Simulation summary

[DFT-r2SCAN] Mg7Ga2Al2 in C2/m: volume-normalized absorption cross section of a small nanosphere in water (400–700 nm) = 6.3 μm²/μm³, volume-normalized absorption cross section of a small nanosphere in water (700–1350 nm) = 1.7 μm²/μm³
[r2SCAN+rVV10] Ag3TiSe4 in P-43m: volume-normalized absorption cross section of a small nanosphere in water (400–700 nm) = 5.7 μm²/μm³, volume-normalized absorption cross section of a small nanosphere in water (700–1350 nm) = 3.9 μm²/μm³
[DFT-r2SCAN] La2AuSn3 in Fmmm: volume-normalized absorption cross section of a small nanosphere in water (400–700 nm) = 16 μm²/μm³, volume-normalized absorption cross section of a small nanosphere in water (700–1350 nm) = 4.8 μm²/μm³
[DFT-r2SCAN] ScTi2W in P4/mmm: volume-normalized absorption cross section of a small nanosphere in water (400–700 nm) = 13 μm²/μm³, volume-normalized absorption cross section of a small nanosphere in water (700–1350 nm) = 5.6 μm²/μm³